formula; space group; case; theory; calculated VBM–CBM gap [eV]; measured
LaScB2O6; R-3, rhombohedral; +1.5% uniaxial strain along [11-20], other dimensions held; PBE0; 7.40; -
WSeTe; P-3m1, trigonal; -; HSE06@PBE; 1.07; -
Mg6SeTe5; P-3m1, trigonal; -; PBE; 0.42; -
ordered In0.5Al0.5N; Cm, monoclinic; +3% uniaxial strain along [100], other dimensions held; RPBE; 0.94; In0.5Al0.5N (alloy, wurtzite, P63mc): optical gap = 2.56 eV (film, sputtered on sapphire, degenerate n-type 10^20-10^21 cm-3, Burstein-Moss shifted)